{"compound": "4H-SiC (P63mc) doped with nitrogen to 1.3×10²¹ cm⁻³ (2.78% of the carbon sites)", "system": "periodically repeated neutral dopants, h site coordinated by 4 Si, r2SCAN lattice constants of the pristine host, site symmetry 3m, no SOC", "method": "LAK on r²SCAN geometries", "remark": "the same calculation in HSE06 missed its lab check; another form is close in energy, and other methods may prefer it", "optical effective mass (undoped host with as many electrons in rigid bands) [m_e]": 0.456, "unscreened plasma energy (undoped host with as many electrons in rigid bands) [eV]": 2.02}
{"compound": "SiGe (F-43m) at 6.25% Tl occupancy of the Ge site (1.5×10²¹ Tl atoms per cm³)", "system": "ordered alloy, periodically repeated neutral dopants, lattice constants fixed at the undoped r2SCAN values, no SOC", "method": "TASK on r²SCAN geometries", "remark": "the same calculation in HSE06 missed its lab check", "optical effective mass (undoped host with as many holes in rigid bands) [m_e]": 0.321, "unscreened plasma energy (undoped host with as many holes in rigid bands) [eV]": 2.51}
{"compound": "Ta-doped 2H-WSe₂ (P63/mmc) with 2% of W sites substituted (3.2×10²⁰ cm⁻³)", "system": "layered bulk crystal, periodic neutral dopants, pristine r2SCAN+rVV10 cell, no SOC", "method": "TASK on r²SCAN+rVV10 geometries", "remark": "the same calculation in HSE06 missed its lab check", "optical effective mass (undoped host with as many holes in rigid bands) [m_e]": 0.819, "unscreened plasma energy (undoped host with as many holes in rigid bands) [eV]": 0.737}
{"compound": "3C-SiC (F-43m) with As on 3.12% of the Si sites (1.5×10²¹ cm⁻³)", "system": "periodic array of neutral dopants, at the undoped r2SCAN lattice, no spin-orbit coupling", "method": "HSE06 on r²SCAN geometries", "remark": "this method missed its lab check", "optical effective mass (undoped host with as many electrons in rigid bands) [m_e]": 0.362, "unscreened plasma energy (undoped host with as many electrons in rigid bands) [eV]": 2.40}
{"compound": "heavily As-doped Si₃Ge (P-4m2) with 2.08% substitution on the Ge sublattice (2.5×10²⁰ cm⁻³)", "system": "non-SOC calculation, ordered alloy host at its undoped r2SCAN lattice constants, periodic neutral impurity array", "method": "r²SCAN", "remark": "the same calculation in HSE06 missed its lab check; the sampled k-points may miss some valleys", "optical effective mass (undoped host with as many electrons in jellium) [m_e]": 0.436, "unscreened plasma energy (undoped host with as many electrons in jellium) [eV]": 0.892}
{"compound": "Si3Ge (P-4m2) with Bi on 6.25% of the Ge sites (7.5×10²⁰ cm⁻³)", "system": "ordered alloy, periodic array of neutral dopants, at the undoped r2SCAN lattice, no spin-orbit coupling", "method": "LAK on r²SCAN geometries", "remark": "the same calculation in HSE06 missed its lab check; the sampled k-points may miss some valleys", "optical effective mass (undoped host with as many electrons in jellium) [m_e]": 0.456, "unscreened plasma energy (undoped host with as many electrons in jellium) [eV]": 1.51}
{"compound": "bulk SiGe (F-43m) in which Sb substitutes for 6.25% of the Si (N_Sb = 1.5×10²¹ cm⁻³)", "system": "non-SOC calculation, ordered alloy host at its undoped r2SCAN lattice constants, periodic neutral impurity array", "method": "HSE06 on r²SCAN geometries", "remark": "this method missed its lab check; the sampled k-points may miss some valleys", "optical effective mass (undoped host with as many electrons in jellium) [m_e]": 0.374, "unscreened plasma energy (undoped host with as many electrons in jellium) [eV]": 2.32}
{"compound": "bulk SiGe (F-43m) in which In substitutes for 6.25% of the Si (N_In = 1.5×10²¹ cm⁻³)", "system": "non-SOC calculation, ordered alloy host at its undoped r2SCAN lattice constants, periodic neutral impurity array", "method": "LAK on r²SCAN geometries", "remark": "the same calculation in HSE06 missed its lab check", "optical effective mass (undoped host with as many holes in rigid bands) [m_e]": 0.363, "unscreened plasma energy (undoped host with as many holes in rigid bands) [eV]": 2.36}